DFT results

With PBE+D3(BJ), we obtain for trigonal Al₄Se₃S (#156) a calculated widest gap near the Fermi level of 1.165 eV and a calculated gap between filled and empty levels of 1.165 eV. With rVV10, we obtain for a freestanding sheet of monoclinic CdNiCl₄ (#12) (1 layer) a cleavage energy of 0.27 J/m². Calculations on a (112̄0) slab of trigonal ScInGaN₃ (#156) (7.9 Å film) with PBEsol yield a mean distance to the nearest neighbour of 2.107 Å, a distance between the film's outermost nuclei of 6.547 Å and a shortest distance between two atoms of 2.002 Å. With PBE+D3(BJ), we obtain for a freestanding sheet of orthorhombic Hg₂GeO₄ (#70) (2 layers) an ionization potential of 6.75 eV.